triclinic Br1 Cl3 Ti1 (P1, No. 1) was studied in DFT (LDA) (remark: doubtful: it includes the strain energy of another functional's geometry), where its energy of mixing from TiCl4 and TiBr4 in the C2/c structure equals 2.671 meV/atom.